Calculated properties

| formula | system | theory | remark | result |
|---|---|---|---|---|
| amorphous SiO2 with 4.1 OH/nm² | (cyclopentadienyl)tris(dimethylamido)hafnium adsorbed, in-plane cell area 1.45 nm², pressure of the gas 10 Pa | transition-state theory on ωB97M-V//r²SCAN+rVV10 | not checked against measurements; one patch of a glass that a learned potential made; the slab has a lower form | log10 of the equilibrium fractional coverage by the intact molecule, ignoring reactions (250 °C) -4.7 |
| clean (100) surface of TiN | (1-ethyl-1,4-cyclohexadiene)(ethylbenzene)ruthenium adsorbed on a full inhibitor layer of acetylacetone (enol) (bound by Hacac → C5H7O2* + ½ H2; 3.4 per nm²), less one molecule per cell,, in-plane cell area 1.78 nm², pressure of the gas 10 Pa | transition-state theory on rev-vdW-DF2//r²SCAN+rVV10 | not checked against measurements; its electronic state is in doubt; with estimated vibrations | log10 of the equilibrium fractional coverage by the intact molecule, ignoring reactions (250 °C) -10.3 |
| bare Mo(110) | MoOCl4 adsorbed on a full inhibitor layer of pyridine (bound by pyridine → C5H4N* + ½ H2; 4.6 per nm²), 1.54 nm² cell, gas at 10 Pa | transition-state theory on optB88-vdW//r²SCAN+rVV10 | not checked against measurements; each molecule is taken to wait as the bound ion; the adsorbed precursor is ionized, so this holds only at about one per cell; with estimated vibrations | log10 of the equilibrium fractional coverage by the intact molecule, ignoring reactions (400 °C) 0.0 |
| pristine W(110) | tetraisopropoxohafnium adsorbed on a full inhibitor layer of acetic acid (bound by AcOH → C2H3O2* + ½ H2; 7.4 per nm²), in-plane cell area 1.48 nm², pressure of the gas 10 Pa | transition-state theory on optB88-vdW//r²SCAN+rVV10 | not checked against measurements; with estimated vibrations | log10 of the equilibrium fractional coverage by the intact molecule, ignoring reactions (250 °C) -5.7 |
| pristine Cu(111) | tetrakis(tert-butoxo)hafnium adsorbed on a full inhibitor layer of acetic acid (bound by AcOH → C2H3O2* + ½ H2; 6.7 per nm²), in-plane cell area 1.48 nm², pressure of the gas 10 Pa | transition-state theory on optB88-vdW//r²SCAN+rVV10 | not checked against measurements; with estimated vibrations | log10 of the equilibrium fractional coverage by the intact molecule, ignoring reactions (250 °C) -8.9 |
| pristine Ru(0001) | MoCl5 adsorbed on a full inhibitor layer of butylphosphonic acid (bound by BuPO3H2 → PC4H10O3* + ½ H2; 5.7 per nm²), less one molecule per cell,, in-plane cell area 1.57 nm², pressure of the gas 10 Pa | transition-state theory on rev-vdW-DF2//r²SCAN+rVV10 | not checked against measurements; each molecule is taken to wait as the bound ion; the adsorbed precursor is ionized, so this holds only at about one per cell; the reference layer relaxed to a lower form; with estimated vibrations | log10 of the equilibrium fractional coverage by the intact molecule, ignoring reactions (400 °C) -1.3 |
| amorphous Ta2O5 with 4.7 OH/nm² | bis(2,4-dimethylpentadienyl)ruthenium adsorbed, in-plane cell area 1.27 nm², pressure of the gas 10 Pa | transition-state theory on ωB97M-V//r²SCAN+rVV10 | not checked against measurements; one patch of a glass that a learned potential made; the slab has a lower form | log10 of the equilibrium fractional coverage by the intact molecule, ignoring reactions (250 °C) -1.1 |
| amorphous Si3N4 with 4.3 NH2 and 4.3 NH per nm² | WCl5 adsorbed on a full inhibitor layer of acetylacetone (enol) (bound by Hacac + NH2* → C5H7O2* + NH3; 3.4 per nm²), less one molecule per cell,, 1.16 nm² cell, gas at 10 Pa | transition-state theory on rev-vdW-DF2//r²SCAN+rVV10 | not checked against measurements; one patch of a glass that a learned potential made; the slab has a lower form; with estimated vibrations | log10 of the equilibrium fractional coverage by the intact molecule, ignoring reactions (400 °C) -2.8 |
| amorphous HfO2 with 6.7 OH/nm² | methoxo(methyl)bis(methylcyclopentadienyl)hafnium adsorbed on a full inhibitor layer of bis(dimethylamino)dimethylsilane (bound by SiMe2(NMe2)2 + H* → SiC4H12N* + C2H7N; 1.7 per nm²), less one molecule per cell,, in-plane cell area 1.19 nm², pressure of the gas 10 Pa | transition-state theory on rev-vdW-DF2//r²SCAN+rVV10 | not checked against measurements; one patch of a glass that a learned potential made; with estimated vibrations | log10 of the equilibrium fractional coverage by the intact molecule, ignoring reactions (250 °C) -4.0 |
| amorphous TiO2 with 4.1 OH per nm² | MoO2Cl2 adsorbed on a full inhibitor layer of (dimethylamino)trimethylsilane (bound by SiMe3(NMe2) + H* → SiC3H9* + C2H7N; 3.4 per nm²), less one molecule per cell,, 1.46 nm² cell, gas at 10 Pa | transition-state theory on HSE06-D3(BJ)//r²SCAN+rVV10 | not checked against measurements; one patch of a glass that a learned potential made; with estimated vibrations | log10 of the equilibrium fractional coverage by the intact molecule, ignoring reactions (400 °C) -7.4 |
| bare Co(0001) | MoCl5 adsorbed on a full inhibitor layer of (dimethylamino)trimethylsilane (bound by SiMe3(NMe2) → SiC5H14N* + ½ H2; 2.0 per nm²), less one molecule per cell,, 1.47 nm² cell, gas at 10 Pa | transition-state theory on rev-vdW-DF2//r²SCAN+rVV10 | not checked against measurements; with estimated vibrations | log10 of the equilibrium fractional coverage by the intact molecule, ignoring reactions (400 °C) 0.0 |
| amorphous Al2O3 with 7.2 OH/nm² | tetrakis(dimethylamido)hafnium adsorbed on a full inhibitor layer of (dimethylamino)trimethylsilane (bound by SiMe3(NMe2) + H* → SiC3H9* + C2H7N; 2.7 per nm²), in-plane cell area 1.11 nm², pressure of the gas 10 Pa | transition-state theory on HSE06-D3(BJ)//r²SCAN+rVV10 | not checked against measurements; one patch of a glass that a learned potential made; the slab has a lower form; with estimated vibrations | log10 of the equilibrium fractional coverage by the intact molecule, ignoring reactions (250 °C) -7.8 |